Computed values

Formula & Symmetry & Functional & Result \\
\hline
SrCl4 & P-1 & r2SCAN meta-GGA & lattice constant a 5.322 Å; lattice constant c 7.861 Å \\
MgAg2TiSe4 & I-4 & GGA-PBEsol & lattice constant a 5.920 Å; lattice constant c 11.53 Å; density 4.961 g/cm³; mean distance to the nearest neighbour 2.470 Å; shortest distance between two atoms 2.395 Å \\